Relaxed structures from a DFT study of interstitial N at the Si core of the Lomer edge dislocation in SiC (F-43m)

They can include metastable forms and reference structures, such as a clean host or a free molecule. Learned potentials proposed many of the starting structures, and made any amorphous part.

The defect in the dipole's cell (C280NSi280, charge +1, net moment 2 μB), relaxed in r2SCAN:
561
Lattice="15.3561 -15.482 -1.5404 15.3562 15.482 1.5401 0 0 12.3218" pbc="T T T"
Si 15.284 -13.82 0
C 13.894 -12.651 0
C 16.916 -12.72 0
Si 15.734 -9.394 0
Si 18.805 -9.432 -0.001
Si 12.729 -9.317 0.001
Si 9.725 -9.205 0.001
C 14.268 -8.261 0.001
C 17.3 -8.298 0
C 20.41 -8.34 -0.002
C 8.186 -8.189 0.001
C 11.265 -8.203 0.001
Si 6.653 -5.152 0.002
Si 9.727 -5.16 0.002
Si 12.741 -5.078 0.001
Si 15.743 -4.999 -0.001
Si 18.826 -4.951 -0.001
Si 21.969 -4.883 -0.001
Si 25.12 -4.885 -0.001
C 8.194 -4.163 0.003
C 11.203 -4.06 0.001
C 5.186 -4.043 0.003
C 14.179 -3.92 -0.002
C 17.225 -3.867 -0.001
C 20.346 -3.795 -0.001
C 26.745 -3.797 -0.001
C 23.546 -3.698 -0.001
Si 7.045 -0.988 0.006
Si 9.379 -1.03 0.004
Si 12.319 -0.766 -0.016
Si 4.152 -0.676 -0.002
Si 1.107 -0.586 -0.001
Si 15.295 -0.608 0
Si 18.377 -0.524 0
Si 28.722 -0.519 -0.001
Si 21.56 -0.368 0
Si 25.534 -0.367 0
C 8.773 1.637 1.432
C 15.051 -14.908 1.54
Si 14.058 -11.563 1.54
Si 17.094 -11.628 1.541
C 15.645 -10.483 1.541
C 18.724 -10.544 1.543
C 12.667 -10.37 1.541
Si 8.187 -7.179 1.541
Si 11.27 -7.185 1.542
Si 14.285 -7.196 1.542
Si 17.321 -7.192 1.542
Si 20.426 -7.196 1.542
Si 23.539 -7.21 1.54
C 6.643 -6.166 1.54
C 9.734 -6.17 1.542
C 12.777 -6.117 1.542
C 15.789 -6.085 1.542
C 18.864 -6.074 1.541
C 21.987 -6.039 1.54
Si 8.199 -3.155 1.536
Si 5.263 -2.994 1.538
Si 11.143 -3.026 1.542
Si 14.079 -2.85 1.542
Si 17.12 -2.77 1.541
Si 20.269 -2.672 1.54
Si 26.828 -2.671 1.54
Si 23.548 -2.541 1.54
C 6.795 -2.012 1.536
C 9.631 -2.028 1.532
C 3.927 -1.753 1.54
C 12.488 -1.789 1.543
C 15.493 -1.687 1.542
C 18.577 -1.619 1.541
C 28.522 -1.616 1.54
C 21.781 -1.484 1.54
C 25.314 -1.484 1.54
Si 10.489 1.237 1.54
Si 6.033 1.478 1.54
Si 2.978 1.606 1.54
Si 13.425 1.57 1.548
Si 16.456 1.653 1.543
Si 19.455 1.756 1.541
Si 27.636 1.757 1.54
Si 22.258 2.085 1.541
Si 24.83 2.085 1.54
C 7.734 2.551 1.529
C 11.721 2.598 1.525
C 4.643 2.683 1.539
C 14.815 2.749 1.54
C 17.837 2.829 1.54
C 20.708 3.05 1.54
C 26.379 3.05 1.54
C 23.543 3.323 1.541
Si 9.736 5.937 1.54
Si 6.588 5.975 1.538
Si 12.9 6.032 1.54
Si 15.987 6.085 1.541
Si 18.997 6.166 1.541
Si 22.002 6.278 1.541
C 8.175 7.107 1.539
C 11.29 7.114 1.54
C 14.414 7.17 1.54
C 17.456 7.22 1.54
C 20.463 7.281 1.541
Si 19.001 10.419 1.542
Si 12.907 10.528 1.54
Si 15.997 10.491 1.54
C 14.512 11.617 1.54
C 17.566 11.577 1.54
Si 15.3 -13.821 3.08
C 13.906 -12.651 3.081
C 16.952 -12.722 3.08
Si 15.737 -9.394 3.082
Si 18.81 -9.433 3.085
Si 12.731 -9.317 3.082
Si 9.725 -9.205 3.082
C 14.27 -8.261 3.082
C 17.303 -8.299 3.083
C 20.415 -8.34 3.087
C 8.186 -8.189 3.082
C 11.266 -8.203 3.082
Si 9.727 -5.156 3.081
Si 6.654 -5.149 3.078
Si 12.741 -5.076 3.083
Si 15.743 -4.998 3.084
Si 18.827 -4.951 3.082
Si 21.97 -4.883 3.081
Si 25.121 -4.885 3.08
C 8.195 -4.158 3.075
C 11.203 -4.057 3.082
C 5.186 -4.041 3.076
C 14.179 -3.919 3.086
C 17.226 -3.867 3.083
C 20.347 -3.795 3.081
C 26.746 -3.797 3.08
C 23.546 -3.698 3.08
Si 7.051 -0.996 3.075
Si 9.376 -1.035 3.086
Si 4.156 -0.675 3.082
Si 12.292 -0.738 3.114
Si 1.108 -0.585 3.081
Si 15.296 -0.601 3.085
Si 18.379 -0.523 3.082
Si 28.722 -0.519 3.081
Si 21.561 -0.367 3.081
Si 25.535 -0.366 3.081
C 10.652 0.269 3.108
C 5.864 0.391 3.075
C 2.775 0.516 3.08
C 13.641 0.485 3.085
C 16.698 0.566 3.082
C 19.777 0.67 3.081
C 27.318 0.671 3.081
C 22.729 1.068 3.081
C 24.363 1.068 3.081
Si 8.072 3.648 3.116
Si 11.477 3.725 3.073
Si 4.848 3.778 3.086
Si 14.624 3.842 3.081
Si 17.668 3.917 3.081
Si 20.613 4.101 3.081
Si 26.472 4.101 3.081
Si 23.542 4.288 3.081
C 9.751 4.746 3.061
C 6.532 4.83 3.092
C 12.967 4.903 3.074
C 16.073 4.992 3.081
C 19.058 5.111 3.081
C 22.014 5.273 3.081
C 25.07 5.273 3.081
Si 11.291 8.27 3.079
Si 14.404 8.284 3.08
Si 17.446 8.29 3.081
Si 20.461 8.302 3.081
C 9.74 9.438 3.08
C 12.86 9.398 3.08
C 15.942 9.397 3.08
C 18.957 9.371 3.08
Si 14.628 12.719 3.08
Si 17.685 12.661 3.08
C 16.259 13.81 3.08
C 15.058 -14.907 4.621
Si 14.066 -11.563 4.621
Si 17.112 -11.63 4.62
C 18.75 -10.557 4.62
C 15.656 -10.487 4.621
C 12.672 -10.371 4.621
Si 8.186 -7.177 4.621
Si 11.269 -7.183 4.622
Si 14.286 -7.196 4.623
Si 17.323 -7.192 4.623
Si 20.429 -7.198 4.624
Si 23.543 -7.212 4.62
C 6.644 -6.164 4.619
C 9.733 -6.168 4.621
C 12.777 -6.117 4.623
C 15.789 -6.085 4.624
C 18.866 -6.074 4.624
C 21.99 -6.04 4.621
Si 8.191 -3.161 4.619
Si 5.256 -3 4.617
Si 11.137 -3.024 4.627
Si 14.071 -2.845 4.633
Si 17.114 -2.767 4.623
Si 20.268 -2.671 4.621
Si 26.828 -2.671 4.62
Si 23.548 -2.541 4.62
C 6.78 -2.023 4.61
C 9.618 -2.049 4.624
C 3.924 -1.754 4.62
C 12.487 -1.795 4.643
C 15.488 -1.684 4.625
C 18.574 -1.618 4.622
C 28.522 -1.616 4.621
C 21.78 -1.484 4.621
C 25.314 -1.484 4.621
Si 6.209 1.448 4.615
Si 10.201 1.405 4.601
Si 3.026 1.599 4.62
Si 13.362 1.579 4.62
Si 16.438 1.655 4.621
Si 19.449 1.756 4.621
Si 27.642 1.757 4.621
Si 22.257 2.085 4.621
Si 24.832 2.085 4.621
C 8.148 2.412 4.593
C 11.618 2.64 4.616
C 4.755 2.663 4.619
C 14.779 2.751 4.621
C 17.825 2.829 4.621
C 20.705 3.05 4.621
C 26.383 3.05 4.621
C 23.544 3.323 4.621
Si 9.744 5.93 4.615
Si 6.593 5.969 4.631
Si 12.901 6.028 4.617
Si 15.988 6.084 4.621
Si 18.997 6.166 4.621
Si 22.003 6.278 4.621
C 8.18 7.103 4.618
C 11.293 7.112 4.615
C 14.415 7.168 4.619
C 17.457 7.22 4.621
C 20.463 7.281 4.621
Si 19.001 10.42 4.619
Si 12.907 10.527 4.62
Si 15.997 10.491 4.621
C 14.512 11.617 4.621
C 17.565 11.577 4.621
Si 15.304 -13.821 6.161
C 13.91 -12.651 6.161
C 16.959 -12.723 6.16
Si 15.742 -9.396 6.161
Si 18.821 -9.44 6.16
Si 12.732 -9.317 6.162
Si 9.725 -9.205 6.162
C 20.428 -8.353 6.16
C 14.272 -8.263 6.162
C 17.31 -8.304 6.161
C 8.186 -8.188 6.162
C 11.266 -8.203 6.162
Si 6.65 -5.151 6.161
Si 9.724 -5.156 6.162
Si 12.739 -5.076 6.164
Si 15.741 -4.996 6.165
Si 18.825 -4.948 6.161
Si 21.97 -4.882 6.16
Si 25.121 -4.885 6.16
C 8.188 -4.163 6.16
C 11.201 -4.061 6.166
C 5.181 -4.045 6.158
C 14.177 -3.919 6.169
C 17.222 -3.865 6.163
C 20.346 -3.794 6.161
C 26.746 -3.797 6.16
C 23.546 -3.698 6.16
Si 7.039 -1.024 6.158
Si 9.342 -1.04 6.161
Si 4.168 -0.673 6.16
Si 12.219 -0.693 6.166
Si 1.115 -0.584 6.161
Si 15.269 -0.593 6.162
Si 18.368 -0.521 6.161
Si 28.725 -0.518 6.161
Si 21.558 -0.367 6.161
Si 25.535 -0.367 6.161
C 5.89 0.386 6.157
C 10.492 0.368 6.164
C 2.788 0.517 6.16
C 13.591 0.504 6.163
C 16.676 0.571 6.162
C 19.769 0.671 6.161
C 27.321 0.671 6.161
C 22.727 1.068 6.161
C 24.362 1.068 6.161
Si 8.18 3.572 6.152
Si 4.893 3.766 6.16
Si 11.472 3.752 6.159
Si 14.616 3.846 6.161
Si 17.664 3.918 6.162
Si 20.612 4.101 6.161
Si 26.474 4.101 6.161
Si 23.543 4.288 6.161
C 6.587 4.784 6.158
C 9.777 4.768 6.155
C 12.973 4.91 6.16
C 16.071 4.991 6.162
C 19.057 5.111 6.162
C 22.014 5.273 6.162
C 25.071 5.272 6.162
Si 11.293 8.268 6.159
Si 14.404 8.282 6.16
Si 17.447 8.29 6.16
Si 20.462 8.303 6.16
C 9.742 9.437 6.16
C 12.861 9.397 6.16
C 15.941 9.396 6.161
C 18.957 9.372 6.159
Si 14.628 12.719 6.161
Si 17.684 12.661 6.161
C 16.259 13.81 6.161
C 15.058 -14.907 7.701
Si 14.066 -11.563 7.701
Si 17.112 -11.63 7.7
C 18.75 -10.557 7.7
C 15.656 -10.487 7.701
C 12.672 -10.372 7.701
Si 8.185 -7.178 7.702
Si 11.268 -7.184 7.702
Si 14.285 -7.197 7.702
Si 17.324 -7.193 7.699
Si 20.429 -7.197 7.695
Si 23.543 -7.211 7.698
C 6.643 -6.163 7.703
C 9.731 -6.168 7.703
C 12.776 -6.119 7.703
C 15.79 -6.087 7.701
C 18.865 -6.073 7.698
C 21.989 -6.04 7.699
Si 8.187 -3.164 7.702
Si 5.251 -3.006 7.701
Si 11.128 -3.02 7.703
Si 14.054 -2.832 7.703
Si 17.107 -2.765 7.701
Si 20.265 -2.67 7.701
Si 26.828 -2.671 7.701
Si 23.547 -2.541 7.7
C 6.773 -2.034 7.701
C 9.61 -2.044 7.704
C 3.925 -1.754 7.7
C 12.454 -1.767 7.706
C 15.474 -1.678 7.702
C 18.568 -1.616 7.701
C 28.523 -1.615 7.701
C 21.777 -1.483 7.701
C 25.314 -1.484 7.701
Si 6.22 1.439 7.698
Si 10.14 1.435 7.702
Si 3.035 1.599 7.7
Si 13.339 1.59 7.7
Si 16.428 1.657 7.701
Si 19.445 1.757 7.701
Si 27.644 1.757 7.701
Si 22.256 2.085 7.701
Si 24.831 2.085 7.701
C 8.184 2.404 7.698
C 11.598 2.645 7.704
C 4.769 2.659 7.7
C 14.769 2.751 7.702
C 17.82 2.829 7.702
C 20.703 3.049 7.701
C 26.384 3.049 7.701
C 23.543 3.323 7.701
Si 6.617 5.945 7.698
Si 9.751 5.938 7.698
Si 12.903 6.03 7.702
Si 15.988 6.084 7.702
Si 18.997 6.167 7.701
Si 22.003 6.278 7.701
C 8.187 7.102 7.7
C 11.297 7.116 7.701
C 14.416 7.169 7.703
C 17.457 7.22 7.702
C 20.463 7.283 7.701
Si 18.999 10.419 7.7
Si 12.907 10.526 7.701
Si 15.996 10.491 7.701
C 14.511 11.616 7.701
C 17.564 11.577 7.701
Si 15.299 -13.822 9.241
C 13.906 -12.651 9.241
C 16.952 -12.722 9.241
Si 15.737 -9.394 9.24
Si 18.81 -9.433 9.235
Si 12.73 -9.318 9.241
Si 9.725 -9.205 9.242
C 14.269 -8.262 9.241
C 17.303 -8.3 9.239
C 20.414 -8.339 9.231
C 8.185 -8.189 9.242
C 11.265 -8.203 9.242
Si 9.724 -5.157 9.244
Si 6.652 -5.149 9.245
Si 12.738 -5.077 9.241
Si 15.74 -4.997 9.239
Si 18.825 -4.95 9.239
Si 21.969 -4.882 9.239
Si 25.12 -4.885 9.24
C 8.192 -4.157 9.249
C 11.2 -4.059 9.242
C 5.183 -4.042 9.246
C 14.174 -3.918 9.238
C 17.222 -3.866 9.24
C 20.344 -3.795 9.24
C 26.745 -3.797 9.241
C 23.545 -3.698 9.24
Si 7.036 -1.025 9.241
Si 9.337 -1.04 9.241
Si 4.165 -0.674 9.24
Si 12.219 -0.691 9.241
Si 1.114 -0.585 9.241
Si 15.269 -0.594 9.241
Si 18.368 -0.521 9.241
Si 28.725 -0.518 9.241
Si 21.557 -0.367 9.241
Si 25.535 -0.367 9.241
C 5.888 0.385 9.241
C 2.788 0.517 9.241
C 13.589 0.505 9.242
C 16.674 0.571 9.242
C 19.767 0.671 9.241
C 27.321 0.671 9.241
C 22.726 1.068 9.241
C 24.362 1.068 9.241
Si 8.182 3.577 9.234
Si 11.465 3.75 9.242
Si 4.893 3.767 9.238
Si 14.614 3.845 9.242
Si 17.663 3.918 9.242
Si 20.611 4.101 9.241
Si 26.474 4.101 9.242
Si 23.542 4.288 9.242
C 6.588 4.783 9.241
C 9.776 4.769 9.244
C 12.968 4.905 9.248
C 16.069 4.99 9.242
C 19.056 5.111 9.241
C 22.013 5.273 9.242
C 25.071 5.272 9.242
Si 11.293 8.269 9.242
Si 14.405 8.284 9.242
Si 17.447 8.29 9.242
Si 20.461 8.303 9.242
C 9.742 9.438 9.241
C 12.86 9.397 9.242
C 15.941 9.397 9.242
C 18.957 9.373 9.242
Si 14.629 12.719 9.241
Si 17.685 12.661 9.241
C 16.26 13.81 9.241
C 10.484 0.37 9.266
C 15.051 -14.908 10.781
Si 14.058 -11.563 10.782
Si 17.094 -11.628 10.781
C 15.645 -10.483 10.781
C 18.724 -10.544 10.777
C 12.667 -10.37 10.782
Si 8.186 -7.179 10.783
Si 11.269 -7.185 10.782
Si 14.284 -7.197 10.781
Si 17.321 -7.192 10.779
Si 20.425 -7.196 10.777
Si 23.538 -7.209 10.78
C 6.643 -6.166 10.783
C 9.732 -6.17 10.783
C 12.776 -6.118 10.782
C 15.788 -6.085 10.78
C 18.864 -6.073 10.779
C 21.986 -6.039 10.78
Si 8.194 -3.156 10.791
Si 5.258 -2.999 10.787
Si 11.136 -3.029 10.781
Si 14.072 -2.848 10.775
Si 17.115 -2.769 10.78
Si 20.267 -2.671 10.781
Si 26.828 -2.671 10.781
Si 23.547 -2.541 10.781
C 6.784 -2.017 10.796
C 9.627 -2.03 10.792
C 3.925 -1.754 10.781
C 12.477 -1.788 10.769
C 15.484 -1.684 10.779
C 18.572 -1.618 10.781
C 28.522 -1.615 10.781
C 21.779 -1.484 10.781
C 25.314 -1.484 10.781
Si 6.197 1.443 10.782
Si 10.157 1.435 10.784
Si 3.024 1.598 10.781
Si 13.356 1.579 10.782
Si 16.434 1.655 10.782
Si 19.447 1.756 10.782
Si 27.641 1.757 10.781
Si 22.256 2.085 10.782
Si 24.831 2.085 10.782
C 8.163 2.412 10.802
C 11.601 2.624 10.802
C 4.756 2.665 10.781
C 14.771 2.75 10.784
C 17.822 2.829 10.782
C 20.703 3.05 10.782
C 26.382 3.049 10.782
C 23.543 3.323 10.782
Si 9.743 5.935 10.783
Si 6.592 5.973 10.765
Si 12.901 6.031 10.785
Si 15.987 6.085 10.782
Si 18.997 6.167 10.782
Si 22.002 6.278 10.782
C 8.18 7.105 10.78
C 11.292 7.114 10.785
C 14.415 7.17 10.783
C 17.457 7.221 10.782
C 20.462 7.281 10.782
Si 19 10.419 10.784
Si 12.907 10.527 10.782
Si 15.997 10.491 10.781
C 14.512 11.617 10.781
C 17.565 11.577 10.781
N 10.659 0.244 12.296
C 5.862 0.394 12.325
C 2.774 0.516 12.322
C 13.614 0.492 12.321
C 16.688 0.568 12.322
C 19.774 0.67 12.322
C 27.318 0.671 12.322
C 22.728 1.068 12.322
C 24.362 1.068 12.322
Si 8.073 3.661 12.28
Si 11.476 3.736 12.33
Si 4.848 3.779 12.314
Si 14.622 3.844 12.324
Si 17.667 3.918 12.323
Si 20.612 4.101 12.322
Si 26.471 4.101 12.322
Si 23.542 4.288 12.322
C 6.53 4.835 12.3
C 9.751 4.752 12.337
C 12.967 4.908 12.324
C 16.072 4.992 12.322
C 19.057 5.111 12.322
C 22.013 5.273 12.322
C 25.069 5.273 12.322
Si 11.291 8.27 12.323
Si 14.404 8.285 12.322
Si 17.446 8.29 12.322
Si 20.461 8.302 12.323
C 9.74 9.439 12.321
C 12.86 9.398 12.322
C 15.941 9.397 12.322
C 18.957 9.372 12.323
Si 14.628 12.719 12.321
Si 17.684 12.66 12.321
C 16.259 13.81 12.321
